Computed values

HSE06 predicts that Re on Mg's site in MgZnO2 (Pmc21) (an ordered alloy) has a no-phonon line energy for hole trapping by the defect in charge state +2 of 2.05 eV, a Franck–Condon shift for hole capture at charge +2 of 1.01 eV, an avg. phonon energy (h⁺ capture at q = +2) of 71 meV, a lower bound on the electron–phonon coupling strength (Huang–Rhys S) for hole capture at defect charge +2 of 14.2, a classical NMP hole-capture barrier (initial charge state +2) of 0.27 eV and an emission peak energy for radiative hole capture in charge state +2 of 1.04 eV.
r2SCAN predicts that Cr solute in NbSi₂ (P6₂22) (rich limits from the elemental reference phases or the onset of spontaneous vacancy formation, neglecting secondary compound phases) (remark: this method missed its lab check; this route is in doubt) has an equilibrium activation energy for diffusion by the Nb vacancy mechanism, relative to its most stable site (Nb-rich limit) of 9.24 eV and a Q (V_Nb mechanism, equilibrium, Si-rich, from the most stable site) of 7.11 eV.
RPBE//rev-vdW-DF2 predicts that the reaction SiH4* + F* → SiH3* + HF* on Si-terminated MnP-type RhSi(011) (axes b < a < c) precovered with 10.1 F per nm² (cell cross-section 1.58 nm^2) (remark: the surface itself rearranges; the layer rearranges into a lower form than its reference; an adsorbed state may be short-lived; it may split as it lands; the layer has a lower arrangement that the search missed; the barrier may be too high, as the path starts above the reactants' lowest state; may include a further rebuilding of the surface) has an activation energy relative to the separately adsorbed reactants of 2.76 eV.
binary-encounter-Bethe (BEB) theory on G0W0 levels//ωB97X-D3(BJ) predicts that gaseous CHF2CF2 (name: 1,1,2,2-tetrafluoroethyl radical) (remark: not checked against measurements) has a total cross section for ionization by electron impact at 100 eV of 8.12 Å², a total cross section for ionization by electron impact at 200 eV of 7.47 Å², a total cross section for ionization by electron impact at 500 eV of 4.95 Å² and a total cross section for ionization by electron impact at 1000 eV of 3.16 Å².
LAK on r2SCAN geometries gives an O atom (bonded to 3 Ga at 1.87 to 1.99 Å) in amorphous In-Ga mixed oxide with a molar In-to-Ga ratio of 1:5 (quenched, defect-free, sample ID 4) (remark: such values missed their lab check; a learned potential made the glass) a nuclear quadrupole coupling constant C_Q of ¹⁷O of 3.16 MHz.
r2SCAN+rVV10 predicts that antipolar orthorhombic (Pbca) ZrO2 with La on 6.25% of the cation sites and compensating vacancies on 1.56% of the O sites (clamped to the polar phase's (001) plane at -3% biaxial strain, in its own lowest orientation, one quasi-random Zr30La2O63 cell) has a unit-cell volume per cation site of 33.85 Å³ and a (σxx + σyy)/2 with z along the plane normal, tensile positive of -3.7 GPa.
r2SCAN gives S on Si's site next to interstitial Ni in diamond cubic Si (Fd-3m) (in its lowest form at each charge) a lowest principal elastic dipole moment at charge +1 and EF = Ev (positive sign: defect expands the lattice) of 0.5 eV, an intermediate principal value of the force dipole tensor (elastic dipole, positive for dilation of the crystal) in the +1 charge state, EF at the valence band top of 1.8 eV and a largest elastic dipole eigenvalue at charge +1, Fermi energy at the valence-band maximum (positive if the lattice expands) of 8.5 eV.
HSE06 (relaxed in HSE06) gives a substitutional chlorine impurity (Cl_O) in amorphous In-Ga-Zn-O of composition In:Ga:Zn = 3:1:1 (mean value over the sites) (remark: a learned potential made the glass; not checked against measurements; some of the neutral vacancies are shallow in r2SCAN, and may ionise in a larger cell) a Fermi level, counted upwards from the conduction band minimum, at which the ion takes two electrons and parts into a neutral O vacancy and a distant ion (charge +1) of 0.76 eV.